Simulation summary

According to r2SCAN+U, Y3MnO6 (Cmc21) (remark: without LO-TO splitting) has a highest phonon wavenumber at q = 0 (without LO–TO splitting) of 636 1/cm.